Simulation summary

Crystal & Space group & Case & Method & Remark & Nuclear quadrupole coupling constant of ¹⁷O [MHz] & Voronoi spin population of the atom [electrons] \\
\hline
α-Al2O3 & R-3c & N on O's site next to interstitial Cu, charge -1, spin 1/2, about C1 symmetry, nucleus: O with 4 Al at 1.87 to 1.99 Å, 1.91 Å from the atom with the most spin & r²SCAN on HSE06 geometries & this charge is never the stable one & 2.74 & 0.013 \\